First-principles data

With HSE06 hybrid DFT, we obtain for Hf$_4$ZnSnO$_2$ [P-6m2, no. 187] a calculated electronic band gap of 0.00 eV.
With r2SCAN meta-GGA, we obtain for HfZr$_2$VN$_4$ [Pmmm, no. 47] (remark: doubtful: it includes the strain energy of another functional's geometry) an enthalpy of formation of -1.79 eV atom⁻¹.
Calculations on Pb$_2$CdS$_2$Se [P-3m1, no. 164] (at 2 GPa) with PET-OMat-S (machine-learned potential) yield a V/N of 24.9 Å³/atom.
Calculations on TlSrSCl [R3m, no. 160] with DFT (PBEsol) yield a Debye characteristic temperature from elastic data of 157.3 K.